{"compound": "Ga dangling bond (backed by two As and one O) with added SH near the interface of Al2O3 on Ga-terminated GaAs(001)", "system": "0.7 Å below interface 1 on the GaAs side, top Al2O3/cation-terminated GaAs(001) interface", "method": "HSE06", "remark": "one site in one model; the site was built around H, so may be tight; a lower structure may be missing; the passivant also bonds to other atoms; not checked against measurements", "passivation reaction energy (negative if exothermic) exchanging atoms with orthorhombic S8 and H2 molecules (Fermi level at mid-gap of GaAs) [eV]": -0.79, "reaction energy for defect + H2S → passivated defect + 1/2 H2 (negative if exothermic), Fermi level at midgap of GaAs [eV]": -0.36}
{"compound": "bare Cu(111) facet", "system": "reaction NMe2* + H* → HNMe2 (ligand's removal by adsorbed hydrogen; following HNMe2 → NMe2* + H*), surface cell area 0.88 nm²", "method": "RPBE//r2SCAN+rVV10", "remark": "not checked against measurements", "forward barrier from the beginning of the reaction path [eV]": 0.76, "reverse reaction barrier relative to the adsorbed product state [eV]": 1.73}
{"compound": "clean β2(2×4) reconstruction of GaAs(001)", "system": "reaction Zn(C2H5)2(g) → ZnC2H5* + C2H5* (dissociative adsorption) at the two atoms of one dimer (bare As and bare As), top-layer dimer, 2.55 nm² cell", "method": "transition-state theory on rev-vdW-DF2//r2SCAN+rVV10", "remark": "r2SCAN+rVV10 missed its lab check on barriers", "log₁₀ of the first-order rate constant for reaction from the adsorbed state, in s⁻¹, at 400 °C": 3.9, "log₁₀ of the first-order rate constant for reaction from the adsorbed state, in s⁻¹, at 550 °C": 5.5, "log₁₀ of the first-order rate constant for reaction from the adsorbed state, in s⁻¹, at 700 °C": 6.7}
{"compound": "ferroelectric orthorhombic HfO2", "system": "substitutional scandium on the hafnium site, charge +1, spin 1, about C1 symmetry, nucleus: O with 2 Hf at 2.03 to 2.13 Å and 1 Sc at 2.13 Å, 2.65 Å from the atom with the most spin", "method": "r2SCAN on HSE06 geometries", "remark": "a lower, rearranged state exists; the electron may be partly the host's own; in a test radical the isotropic part was over 25% off the all-electron value", "Fermi contact hyperfine coupling a_iso of ¹⁷O [MHz]": -8.43, "A_dip(¹⁷O) (A∥ = A_iso + 2A_dip) [MHz]": -5.60}
{"compound": "a single Mo adatom on Ir(111) with a quarter monolayer of S", "method": "PBEsol", "remark": "not checked against measurements; the adatom is metastable, as it's lower once it enters or rearranges the surface; it may sink or react before it hops; the added element's arrangement is assumed", "activation energy for adatom hopping along the easiest direction [eV]": 0.952}
{"compound": "amorphous-phase In2O3", "system": "O atom (bonded to 3 In; 3.21 Å from the defect) at an O vacancy holding one H (charge +1; as H on metal; the missing O was bonded to 4 In; nearest metals In at 2.1 Å, In at 2.1 Å, In at 2.4 Å, In at 2.5 Å and In at 3.5 Å)", "method": "LAK on r2SCAN geometries", "remark": "such values missed their lab check; a learned potential made the glass", "¹⁷O QCC (C_Q) [MHz]": 5.35}
{"compound": "clean Ni(111) surface after uptake of 14.4 S atoms/nm²", "system": "surface unit cell of 0.62 nm²", "method": "RPBE//r2SCAN+rVV10", "remark": "a rebuilt layer, which a real surface needn't reach; its electronic state is in doubt; r2SCAN+rVV10 missed its lab check on level shifts", "ΔWF vs. unmodified surface [eV]": 0.01}
{"compound": "monoclinic Ga2O3", "system": "substitutional iron on the gallium site complexed with substitutional magnesium on the gallium site, lowest formation energy configuration for each q", "method": "HSE06", "remark": "not checked against measurements", "relaxation volume at charge -1, Fermi level at the top of the valence band [Å^3]": 5.0, "Ω_rel for q = -1 with E_F at the conduction-band minimum [Å^3]": -2.4}
{"compound": "amorphous InZnO_x (In/Zn = 1/2)", "system": "O atom (bonded to 4 Zn; 3.46 Å from the defect) at interstitial H (charge -1; as a hydroxyl; nearest metals Zn at 2.5 Å, Zn at 2.6 Å, Zn at 2.6 Å, In at 2.7 Å and In at 2.7 Å)", "method": "HSE06 on r2SCAN geometries", "remark": "such values missed their lab check; a learned potential made the glass; it may ionize in a larger cell; metals trap two of the electrons, and in HSE06 such forms are almost never as stable as charge +1; includes a lasting rearrangement of the glass", "¹⁷O QCC (C_Q) [MHz]": 3.24}
{"compound": "α-cristobalite SiO2(101) with 4.9 single silanols per nm²", "system": "band of the antisymmetric N-C stretch of CH3 bonded to N (mixed with the rock of CH3 bonded to N; 2 modes per cell) at the reacting site after the step O-SiMe3* + SiH(NMe2)3 → O-SiH(NMe2)2* + SiMe3(NMe2) (earlier: SiMe3(NMe2) binds at O-H and loses NMe2 as HNMe2), 1.6 nm² cell", "method": "r2SCAN+rVV10", "remark": "not checked against measurements; the product may have lower forms", "out-of-plane IR intensity per cell [km/mol]": 18}
{"compound": "parallel bilayer of boron phosphide sliding from Ab Bc to Ab Ca stacking", "system": "bottom-up stacking notation, uppercase anions", "method": "r2SCAN+rVV10", "fixed lattice constant (a = a_monolayer) [Å]": 3.199}
{"compound": "outward diffusion of H at the stepped Rh(211) surface", "system": "the most weakly bound atom of an adsorbed layer of 9.9 H atoms/nm² (7 per cell), with the others left on the surface, from its most stable site 2.15 to 4.3 Å deep to that up to 2.15 Å deep", "method": "r2SCAN+rVV10 on rescaled rev-vdW-DF2 geometries", "remark": "not checked against measurements; the slab may have a lower magnetic state", "overall energy barrier without zero-point correction [eV]": 0.36}
{"compound": "the gas-phase protolysis MoHCp(CO)3 + CH3OH → MoH(CH3O)(CO)3 + CpH", "method": "PW6B95-D3(BJ)//ωB97X-D3(BJ)", "remark": "the same calculation in ωB97M-V missed its lab check on transition metals' reaction enthalpies", "ΔH_r(T = 298 K) [kJ/mol]": 167.6}
{"compound": "monoclinic ZrO2", "system": "substitutional aluminum on the zirconium site complexed with substitutional tantalum on the zirconium site, charge -1, spin 1/2, about C1 symmetry, nucleus: Zr with 7 O at 2.06 to 2.34 Å, 3.24 Å from the atom with the most spin", "method": "r2SCAN on HSE06 geometries", "remark": "hardly checked against measurements for such a metal; the isotropic part is numerically unsure by about 3 MHz; the isotropic part lacks core polarization; in a test radical the isotropic part was over 25% off the all-electron value", "⁹¹Zr isotropic hyperfine coupling constant [MHz]": 16.8}
{"compound": "TaAl3", "space_group": "No. 139", "system": "D0₂₂, uniaxial tension along [111], other stresses relaxed", "method": "r2SCAN", "smallest Christoffel matrix eigenvalue ρv² over all directions at 10% tensile strain [GPa]": 38.1, "smallest Christoffel matrix eigenvalue ρv² over all directions at 12.5% tensile strain [GPa]": 27.0}
{"compound": "α-Al2O3", "space_group": "No. 167", "system": "substitutional carbon on the oxygen site complexed with substitutional germanium on the aluminum site, charge +1, spin 1, about C1 symmetry, nucleus: O with 4 Al at 1.86 to 2.04 Å, 2.57 Å from the atom with the most spin", "method": "PBEsol on HSE06 geometries", "Fermi contact hyperfine coupling a_iso of ¹⁷O [MHz]": -14.5, "A_dip(¹⁷O) (A∥ = A_iso + 2A_dip) [MHz]": -6.61, "eQV_zz/h at the ¹⁷O nucleus [MHz]": 2.53, "net spin within the atom's Voronoi cell [electrons]": 0.082}